PET-OMat-S (machine-learned potential) gives NaZn₂AlTe₄ (#121) a Hill-averaged shear modulus G_H of 12.32 GPa, a Hill Young's modulus E_H of 32.93 GPa, a C11 of 46.47 GPa, a C12 of 27.09 GPa, a C13 of 28.04 GPa and a C33 of 43.05 GPa.
PET-OMat-S (machine-learned potential) predicts that MoRh₃Ga₂ (#123) has a Hill-averaged shear modulus G_H of 89.81 GPa, a Hill Young's modulus E_H of 235.0 GPa, a C11 of 350.4 GPa, a C12 of 100.7 GPa, a C13 of 171.2 GPa and a C33 of 256.3 GPa.
PET-OMAD-S (machine-learned potential) predicts that WMoRu₃Ir₃ (#38) has a Hill-averaged shear modulus G_H of 173.3 GPa, a Hill Young's modulus E_H of 441.8 GPa, a Voigt-Reuss-Hill Poisson ratio ν_VRH of 0.274, an aggregate compressional wave velocity V_P of 5.699 km/s, a transverse elastic wave velocity in the polycrystal of 3.178 km/s and a Θ_D (elastic) of 436.8 K.
PET-OMAD-S (machine-learned potential) predicts that Zr₂In (#194) has a Hill-averaged shear modulus G_H of 45.20 GPa, a Hill Young's modulus E_H of 118.0 GPa, a C11 of 169.0 GPa, a C12 of 93.50 GPa, a C13 of 45.83 GPa and a C33 of 199.5 GPa.
DFT-r2SCAN gives LuSi2NbO8 (I-4m2) a Hill-averaged shear modulus G_H of 105.0 GPa, a Hill Young's modulus E_H of 271.9 GPa, a C11 of 417.8 GPa, a C12 of 60.16 GPa and a C13 of 142.1 GPa.
DFT-PBEsol predicts that FrKCl₂ (#166) has a Hill-averaged shear modulus G_H of 7.59 GPa, a Hill Young's modulus E_H of 19.60 GPa, a C11 of 23.95 GPa, a C12 of 8.89 GPa and a C13 of 12.76 GPa.
DFT-PBEsol predicts that In₃Al₂P₄Sb (#44) has a Hill-averaged shear modulus G_H of 33.07 GPa, a Hill Young's modulus E_H of 85.27 GPa, a Voigt-Reuss-Hill Poisson ratio ν_VRH of 0.289, a Vickers hardness H_V from an empirical formula of 4.994 GPa and an aggregate compressional wave velocity V_P of 5.095 km/s.
MACE-MPA-0 (machine-learned potential) predicts that LaAuZn₂Ga (#107) has a Hill-averaged shear modulus G_H of 23.91 GPa, a Hill Young's modulus E_H of 64.36 GPa, a C11 of 97.43 GPa, a C12 of 44.21 GPa, a C13 of 63.90 GPa and a C33 of 91.59 GPa.
SevenNet-l3i5 (machine-learned potential) gives Cd₄BeS₅ (#119) a Hill-averaged shear modulus G_H of 18.30 GPa, a Hill Young's modulus E_H of 49.80 GPa, a C11 of 84.85 GPa, a C12 of 34.61 GPa, a C13 of 53.28 GPa and a C33 of 89.71 GPa.
DFT-PBEsol gives B2 ScRh a Hill-averaged shear modulus G_H of 61.95 GPa, a Hill Young's modulus E_H of 163.9 GPa, a C11 of 238.4 GPa, a C12 of 112.5 GPa, a C44 of 61.26 GPa and a Voigt-Reuss-Hill Poisson ratio ν_VRH of 0.323.
MACE-MPA-0 (machine-learned potential) predicts that TiIr₄Al₅ (#123) has a Hill-averaged shear modulus G_H of 93.46 GPa, a Hill Young's modulus E_H of 244.2 GPa, a C11 of 344.6 GPa, a C12 of 150.9 GPa, a C13 of 174.1 GPa and a C33 of 234.8 GPa.
DFT-PBEsol predicts that Hg3MgSSe3 (Pm) has a Hill-averaged shear modulus G_H of 13.81 GPa, a Hill Young's modulus E_H of 38.02 GPa, an ω_max(Γ) of the simulation cell of 320.9 cm^-1, a Voigt-Reuss-Hill Poisson ratio ν_VRH of 0.376, an aggregate compressional wave velocity V_P of 3.193 km/s and a transverse elastic wave velocity in the polycrystal of 1.423 km/s.
PET-OMat-S (machine-learned potential) predicts that ZrNbC (#189) has a Hill-averaged shear modulus G_H of 84.65 GPa, a Hill Young's modulus E_H of 221.7 GPa, a C11 of 288.8 GPa, a C12 of 161.7 GPa, a C13 of 135.6 GPa and a C33 of 301.0 GPa.
PET-MAD-S 1.6 (machine-learned potential) predicts that Al₄GaSb₄As (#44) has a Hill-averaged shear modulus G_H of 30.26 GPa, a Hill Young's modulus E_H of 76.38 GPa, a Voigt-Reuss-Hill Poisson ratio ν_VRH of 0.262, a Vickers hardness H_V from an empirical formula of 4.570 GPa, an aggregate compressional wave velocity V_P of 4.627 km/s and a transverse elastic wave velocity in the polycrystal of 2.627 km/s.
GAM gives Y₂Se₂Te (#71) a Hill-averaged shear modulus G_H of 19.66 GPa, a Hill Young's modulus E_H of 50.02 GPa, a Voigt-Reuss-Hill Poisson ratio ν_VRH of 0.272, an aggregate compressional wave velocity V_P of 3.715 km/s and a transverse elastic wave velocity in the polycrystal of 2.079 km/s.
PET-MAD-S 1.6 (machine-learned potential) predicts that Nb₅Ru (#123) has a Hill-averaged shear modulus G_H of 41.05 GPa, a Hill Young's modulus E_H of 112.0 GPa, a C11 of 216.5 GPa, a C12 of 112.3 GPa, a C13 of 92.38 GPa and a C33 of 206.6 GPa.
DFT-PBEsol gives NaICl2 (C2/c) a Hill-averaged shear modulus G_H of 5.72 GPa, a Hill Young's modulus E_H of 14.91 GPa, an ω_max(Γ) of the simulation cell of 263.0 cm^-1, a Voigt-Reuss-Hill Poisson ratio ν_VRH of 0.303, an aggregate compressional wave velocity V_P of 2.572 km/s and a transverse elastic wave velocity in the polycrystal of 1.368 km/s.
DFT-PBEsol gives HgZn4S4Se (R3m) a Hill-averaged shear modulus G_H of 27.70 GPa, a Hill Young's modulus E_H of 73.43 GPa, a C11 of 105.9 GPa, a C12 of 51.78 GPa and a C13 of 45.01 GPa.
DFT-PBEsol predicts that LuIrF₆ (#148) has a Hill-averaged shear modulus G_H of 16.73 GPa, a Hill Young's modulus E_H of 32.37 GPa, a C11 of 29.96 GPa, a C12 of -14.53 GPa and a C13 of 11.09 GPa.
DFT-PBEsol gives ScAl₂N₃ (#119) a Hill-averaged shear modulus G_H of 69.26 GPa, a Hill Young's modulus E_H of 184.1 GPa, a C11 of 329.7 GPa, a C12 of 57.40 GPa and a C13 of 149.3 GPa.
DFT-PBEsol predicts that CaY₂SnO₆ (#146) has a Hill-averaged shear modulus G_H of 60.10 GPa, a Hill Young's modulus E_H of 156.9 GPa, a C11 of 245.0 GPa, a C12 of 123.9 GPa and a C13 of 86.12 GPa.
MACE-MPA-0 (machine-learned potential) gives SrNa₂SiSSe₃ (#8) a Hill-averaged shear modulus G_H of 13.16 GPa, a Hill Young's modulus E_H of 33.95 GPa, a Voigt-Reuss-Hill Poisson ratio ν_VRH of 0.290, an aggregate compressional wave velocity V_P of 3.517 km/s, a transverse elastic wave velocity in the polycrystal of 1.913 km/s and a Θ_D (elastic) of 217.7 K.
DFT-PBEsol gives Ca3W2O9 (R-3m) a Hill-averaged shear modulus G_H of 35.11 GPa, a Hill Young's modulus E_H of 96.34 GPa, a C11 of 242.2 GPa, a C12 of 81.38 GPa and a C13 of 71.70 GPa.
WC gives HfHgCu₄ (#216) a Hill-averaged shear modulus G_H of 90.61 GPa, a Hill Young's modulus E_H of 233.9 GPa, a C11 of 286.1 GPa, a C12 of 136.5 GPa, a C44 of 103.0 GPa and a Voigt-Reuss-Hill Poisson ratio ν_VRH of 0.291.
Stillinger-Weber (force field) gives Zn₇S₂Se₂Te₃ (#160) a Hill-averaged shear modulus G_H of 35.36 GPa, a Hill Young's modulus E_H of 93.66 GPa, a C11 of 160.3 GPa, a C12 of 76.35 GPa, a C13 of 54.81 GPa and a C33 of 120.9 GPa.
MACE-MPA-0 (machine-learned potential) predicts that Cs3RbAu2Sb2 (Pm) has a Hill-averaged shear modulus G_H of 4.38 GPa, a Hill Young's modulus E_H of 11.89 GPa, a Voigt-Reuss-Hill Poisson ratio ν_VRH of 0.356, an aggregate compressional wave velocity V_P of 1.884 km/s, a transverse elastic wave velocity in the polycrystal of 0.892 km/s and a Θ_D (elastic) of 85.79 K.
PET-OMAD-S (machine-learned potential) predicts that Hf₃SiO₈ (#71) has a Hill-averaged shear modulus G_H of 105.0 GPa, a Hill Young's modulus E_H of 272.1 GPa, an ω_max(Γ) of the simulation cell of 826.3 cm^-1, a mixing enthalpy with respect to P42/mnm SiO₂ and P42/mnm HfO₂ of 98.94 meV/atom, a Voigt-Reuss-Hill Poisson ratio ν_VRH of 0.295 and an aggregate compressional wave velocity V_P of 6.499 km/s.
PET-OMAD-S (machine-learned potential) predicts that Al3GaSnSb2Te (Cm) has a Hill-averaged shear modulus G_H of 25.46 GPa, a Hill Young's modulus E_H of 64.40 GPa, an ω_max(Γ) of the simulation cell of 330.3 cm^-1, a mixing enthalpy with respect to I4̄2m Ga₄SnSb₂Te and I4̄2m Al₄SnSb₂Te of 0.666 meV/atom, a Voigt-Reuss-Hill Poisson ratio ν_VRH of 0.265 and an aggregate compressional wave velocity V_P of 4.194 km/s.
MACE-MPA-0 (machine-learned potential) predicts that Ca₄Cu (#221) has a Hill-averaged shear modulus G_H of 11.57 GPa, a Hill Young's modulus E_H of 29.43 GPa, a C11 of 40.98 GPa, a C12 of 11.70 GPa, a C44 of 9.88 GPa and a Voigt-Reuss-Hill Poisson ratio ν_VRH of 0.272.
MACE-MPA-0 (machine-learned potential) gives ZnInGaTe₂S₂ (#1) a Hill-averaged shear modulus G_H of 18.72 GPa, a Hill Young's modulus E_H of 47.59 GPa, an ω_max(Γ) of the simulation cell of 295.8 cm^-1, a mixing enthalpy with respect to I4̄ ZnInGaTe₄ and I4̄ ZnInGaS₄ of 29.58 meV/atom, a Voigt-Reuss-Hill Poisson ratio ν_VRH of 0.271 and an aggregate compressional wave velocity V_P of 3.542 km/s.
MACE-MPA-0 (machine-learned potential) predicts that Ca4Ir2InGaN2 (I4/mmm) has a Hill-averaged shear modulus G_H of 31.61 GPa, a Hill Young's modulus E_H of 81.03 GPa, an ω_max(Γ) of the simulation cell of 697.2 cm^-1 and a Voigt-Reuss-Hill Poisson ratio ν_VRH of 0.282.
PET-OMat-S (machine-learned potential) gives Ti3GaN (P4/mbm) a Hill-averaged shear modulus G_H of 59.08 GPa, a Hill Young's modulus E_H of 157.4 GPa, a C11 of 261.0 GPa, a C12 of 93.94 GPa, a C13 of 117.8 GPa and a C33 of 226.8 GPa.